## stannous orthophosphate (P2_1/c)
r²SCAN+rVV10 results
crystallographic density D_x: 4.48 g cm⁻³
E_compound − E_competing phases: 43 meV per atom
cohesive energy of the solid: 5.08 eV atom⁻¹
experimental value: Sn3(PO4)2 (amorphous): density 3.823 g/cm³ (290 K)